Computed values

Formula	System	Method	Remark	Initial-state Hf 4f binding energy shift due to the defect, for a single atom 4.3 Å from the defect centre [eV]
monoclinic HfO2(001)/amorphous SiO2 stack	O vacancy with added 2 F (charge -2; 0.2 Å into the amorphous SiO2 from the interface; nearest its centre are F at 1.1 Å, F at 1.7 Å and O at 2.1 Å) in a stack	PBEsol on HSE06 geometries	atoms' shifts narrowly missed their lab check; one small model of the interface; atoms move off their sites	-0.50